| crystal | space group | theory | remark | second-harmonic coefficient (d31) [pm/V] | second-harmonic coefficient (d33) [pm/V] |
|---|---|---|---|---|---|
| hexagonal Cs2S2O6 (cesium dithionate) | P6_3mc | r²SCAN | signs depend on the cell's orientation | 0.20 | 0.02 |